DFT results

## Sc2TeS (R3m), +2% biaxial strain in the (11-20) plane, other dimensions held
r²SCAN results
theoretical band gap: 0.00 eV

## HfBaSe<sub>3</sub> (R-3c), same cell size and shape as BaHfS<sub>3</sub>
HSE results
theoretical band gap: 1.17 eV

## Mg<sub>2</sub>SSe (I-42d)
MN15 results
theoretical band gap: 5.17 eV

## SnMgPSb (I2<sub>1</sub>2<sub>1</sub>2<sub>1</sub>), same cell size and shape as MgSnPAs
M06-HF results
theoretical band gap: 4.97 eV